Simulation summary

When hexagonal Nd₁₂Re₅C₁₅ (neodymium rhenium carbide) (P-62m) is calculated with r²SCAN, the shear modulus is 64.8 GPa, the Young's modulus is 165 GPa, the Poisson ratio is 0.27, the density is 8.41 g/cm³, the hydrostatic bulk modulus is 121 GPa and the universal anisotropy index is 0.65.
When Ca2B6O11 (P21/c) is calculated with r2SCAN shifted to the HSE06 gap, the onset of direct absorption at 1 per μm is 8.17 eV, the computed onset above band gap is 0.65 eV, the onset of direct absorption at 10 per μm is 8.81 eV, the direct absorption at 589 nm is 0.00 per μm and the efficiency of an ideal solar cell 0.5 μm thick by direct absorption is 0.0 %.
When TiVWMo (F-43m) is calculated with r²SCAN, the interband ε2 (3 eV) is 21 and the interband ε2 (5 eV) is 17.
When Ce2UTaN4 (P2/m) is calculated with HSE06, the computed band gap is 0.0 eV.
We ran r²SCAN on tetragonal Sc-Hf-Zn-Ga compound ScHfZnGa (P4mm) and found that its interband ε2 (3 eV) is 14 and its interband ε2 (5 eV) is 6.2.
We ran r2SCAN+rVV10 on monoclinic K₃PaPu₂S₆ (potassium protactinium plutonium sulfide) (C2/m) and found that its mean Bader charge (K) is 0.80 e, its mean Bader charge (Pa) is 2.18 e, its mean Bader charge (Pu) is 1.69 e and its mean Bader charge (S) is -1.33 e.
We ran r²SCAN on hexagonal Ca₆InN₅ (calcium indium nitride) (P6₃/mcm) and found that its volume is 19 Å³/atom.
When Ti5S8 (Cm) is calculated with r2SCAN+rVV10, the formation energy is -1.6 eV/atom.
We ran r²SCAN on monoclinic Sc₄GeBiSe₂ (P2/m) and found that its nearest neighbours (Sc–Ge) is 2.73 Å, its nearest neighbours (Sc–Se) is 2.75 Å and its nearest neighbours (Sc–Bi) is 2.88 Å.
When monoclinic Cs₄AuSb (cesium gold antimonide) (C2/c) is calculated with r²SCAN, the field gradient Vzz (Sb) is 6.67 ×10²¹ V/m², the field gradient's asymmetry (Sb) is 0.53, the quadrupole coupling size (Sb) is 87.5 MHz and the highest NQR line (Sb) is 25.0 MHz.
We ran r²SCAN on CoSc2RhTe2 (Pm) and found that its net magnetic moment is 0.0 μB/atom.
When cubic TlPdF₃ (thallium palladium fluoride) (Pm-3m) is calculated with HSE06, the computed least direct gap is 3.59 eV.
When triclinic Rb₂Np₃IrO₁₂ (rubidium neptunium iridium oxide) (P1) is calculated with r2SCAN+U, the site moments (Ir) is -0.47 μB.
When tetragonal LaIrGaN (lanthanum iridium gallium nitride) (P4/nmm) is calculated with r²SCAN, the colour CIELAB (L*) is 62, the colour CIELAB (a*) is -4, the colour CIELAB (b*) is -8 and the colour CIELAB (C*) is 9.
When YScAl (P-62m) is calculated with r²SCAN, the width of hyperbolic range is 0.00 eV and the mean interband ε2 from 800 to 2500 nm is 25.
When tetragonal Nb-Mo-Au compound Nb₅Mo₄Au (P4/mmm) is calculated with r²SCAN, the interband ε2 (0.5 eV) is 109, the interband ε2 (0.75 eV) is 73, the interband ε2 (1 eV) is 50, the interband ε2 (1.25 eV) is 49, the interband ε2 (1.5 eV) is 40 and the interband ε2 (2 eV) is 26.